formula & symmetry & case & method & remark & result \\
\hline
Ga3 K1 P4 Zn1 & R3m & - & PBEsol & - & volume 21.1 Å³ per atom \\
MgSnAsP & Pna21 & - & r²SCAN & - & bulk modulus 58 GPa \\
InAl4N5 & P21 & temperature: 300, grain: 20 & HSE06 & - & lattice thermal conductivity along c at 300 K by the Boltzmann equation in HSE06 64.43 W/(m K) \\
Ba1 Mn3 O4 & Pmmm & element: O & harmonic phonons (r2SCAN+U, with PBEsol+U's Born charges) & - & root-mean-square displacement of O along one axis at 0 K by r2SCAN+U 0.0615 Å; root-mean-square displacement of O along one axis at 298 K by r2SCAN+U 0.091 Å \\
Zr4O5N2 & Fmm2 & (011) surface & r²SCAN & - & surface energy 1.33 J/m² \\
Bi2NiMnO6 & P21/c & double counting: following, bands: r2scan, kelvin: 600, wavelength: 633 & r2SCAN+DMFT at 600 K with no U on the anions, paramagnetic, at long wavelengths & - & long-wave refractive index by DMFT 2.78 \\
NaYCd2S4 & P-3m1 & (0001) surface & r²SCAN & may be polar & surface energy 1.13 J/m² \\
S1 Te2 Zr1(10$\bar{1}$) slab & P2$_1$/m & - & r2SCAN+D4 & - & surface energy 0.16 J/m² \\
O5 Ta1 V1 & P2$_1$/c & - & r2SCAN+U+rVV10 & - & computed band gap 2.81 eV \\
Bi1 In2 Te1(210) slab & P4/mmm & - & r2SCAN+rVV10 & - & surface energy 0.50 J/m² \\
As1 Cd2 Sb1(100) slab & P2$_1$2$_1$2$_1$ & - & r2SCAN+rVV10 & - & surface energy 0.55 J/m² \\
ditungsten pentoxide & Pba2 & - & r2SCAN+U & - & bulk modulus 191 GPa \\
disodium chromate & Fd$\bar{3}$m & temperature: 300 & Boltzmann equation in PET-MAD, on a structure that the potential relaxed and DFT didn't & - & mean lattice thermal conductivity at 300 K by the Boltzmann equation in a learned potential 2.24 W/(m K); lattice thermal conductivity in its best direction at 300 K by the Boltzmann equation in a learned potential 2.24 W/(m K); lattice thermal conductivity in its worst direction at 300 K by the Boltzmann equation in a learned potential 2.24 W/(m K); ratio of the best direction's lattice thermal conductivity to the worst's at 300 K by the Boltzmann equation in a learned potential 1.00; mean lattice thermal conductivity with one isotope of each element at 300 K by the Boltzmann equation in a learned potential 2.28 W/(m K); mean width of the phonons, as a share of their frequency, at 300 K by the Boltzmann equation in a learned potential 4.80 % \\
Cd1 Pb2 S3 & P$\bar{3}$m1 & - & r²SCAN & - & density 7.07 g/cm³; energy above competing phases 46 meV/atom; cohesive energy 3.25 eV/atom \\
NaZn2AlTe4 & I-42m & - & r2SCAN+rVV10 & - & magnetic moment 0.00 μB per atom \\
Mg4 Ni1 O5 & R$\bar{3}$m & - & r2SCAN+U & - & volume 9.3 Å³ per atom \\